Computed values

InBPAs [P3m1], (10-10) biaxial strain, ε = -1.6%
functional: PBEsol
cell length c: 6.291 Å
theoretical density: 5.144 g/cm^3
mean nearest-neighbor separation: 2.130 Å
shortest center-to-vertex distance in the In coordination polyhedron: 2.431 Å
longest In bond length in the first coordination shell: 2.566 Å
relative change in the (10-10) interplanar spacing: 1.188 %